With DD-r²SCAN + one-dimensional multiphonon theory with HSE06 coupling, we obtain for an Os_Si center in 4H-carborundum (on the hexagonal site of Si, net spin 0 μB at charge 0 and 1 μB at charge -1) (remark: such values missed their lab check badly, and real capture can be far faster) an electron capture cross-section σn at 300 K via direct multiphonon emission, defect charge q = 0 before capture of 4e-15 cm².
With r²SCAN + one-dimensional multiphonon theory with HSE06 coupling, we obtain for Hf on Si's site next to a vacancy of O in α-quartz SiO2 (P3221) (net spin 0 μB at charge +2 and 1 μB at charge +1, in a metastable form at charge +2) (remark: a lower electronic state was found; one charge is never the lowest (negative U); one vibration describes it poorly; other routes probably dominate; such values missed their lab check badly, and real capture can be far faster) an electron capture cross-section σn at 300 K via direct multiphonon emission, defect charge q = +2 before capture of 4e-23 cm².
With HSE06 + one-dimensional multiphonon theory, we obtain for the Li_Zn-Va_In complex in indium gallium zinc oxide (P2/m) (with its cations ordered, on the In site with 6 O neighbours at a mean 2.19 Å, net spin 1 μB at charge -1 and 2 μB at charge -2, in a metastable form at charge -1) (remark: may be a broken-symmetry spin state; one charge is never the lowest (negative U); such values missed their lab check badly, and real capture can be far faster) an electron capture cross-section σn at 300 K via direct multiphonon emission, defect charge q = -1 before capture of 4.1e-21 cm², an electron capture cross-section σn at 150 K via direct multiphonon emission, defect charge q = -1 before capture of 4.7e-22 cm², an electron capture cross-section σn at 450 K via direct multiphonon emission, defect charge q = -1 before capture of 1.8e-20 cm², an electron trapping coefficient at 300 K via direct multiphonon emission, trap charge state -1 prior to capture of 9.5e-14 cm³/s and an apparent activation energy for thermally activated electron capture, from σn(T) near 300 K, capture at charge -1 of 0.09 eV.
With DD-r²SCAN + one-dimensional multiphonon theory with HSE06 coupling, we obtain for a Rh_Ga center in wurtzite gallium mononitride (net spin 2 μB at charge 0 and 3 μB at charge -1) (remark: such values missed their lab check badly, and real capture can be far faster) an electron capture cross-section σn at 300 K via direct multiphonon emission, defect charge q = 0 before capture of 1.2e-18 cm².
Calculations on a Re_Si center in diamond cubic elemental silicon (Fd-3m) (net spin 2 μB at charge +1 and 1 μB at charge 0) with DD-r²SCAN + one-dimensional multiphonon theory with HSE06 coupling (remark: other routes probably dominate; such values missed their lab check badly, and real capture can be far faster) yield a hole trapping cross-section at 300 K, direct multiphonon mechanism, trap charge 0 before capture of 6.5e-21 cm².
Calculations on the Nb_Hf-Va_O complex in baddeleyite-type hafnium(IV) oxide (on the O site with 4 Hf neighbours at a mean 2.20 Å, net spin 2 μB at charge -1 and 1 μB at charge -2) with HISS + one-dimensional multiphonon theory with HSE06 coupling (remark: such values missed their lab check badly, and real capture can be far faster) yield an electron capture cross-section σn at 300 K via direct multiphonon emission, defect charge q = -1 before capture of 5.7e-18 cm².
With HISS + one-dimensional multiphonon theory with HSE06 coupling, we obtain for a Se_N center in β-trisilicon tetranitride (on the N site with 3 Si neighbours at a mean 1.73 Å, net spin 1 μB at charge 0 and 0 μB at charge -1) (remark: one charge is never the lowest (negative U); such values missed their lab check badly, and real capture can be far faster) an electron capture cross-section σn at 300 K via direct multiphonon emission, defect charge q = 0 before capture of 1.3e-16 cm².
With HISS + one-dimensional multiphonon theory with HSE06 coupling, we obtain for an Ir_i center in α-aluminum(III) oxide (R-3c) (net spin 0 μB at charge +1 and 1 μB at charge 0) (remark: one charge is never the lowest (negative U); depends on where the coupling is taken; such values missed their lab check badly, and real capture can be far faster) an electron capture cross-section σn at 300 K via direct multiphonon emission, defect charge q = +1 before capture of 1e-14 cm².
With DD-r²SCAN + one-dimensional multiphonon theory with HSE06 coupling, we obtain for the Ge_C-Va_C complex in diamond (carbon) (net spin 1 μB at charge +1 and 2 μB at charge 0) (remark: from an extrapolated curve; other routes probably dominate; such values missed their lab check badly, and real capture can be far faster) a hole trapping cross-section at 300 K, direct multiphonon mechanism, trap charge 0 before capture of 2.1e-16 cm².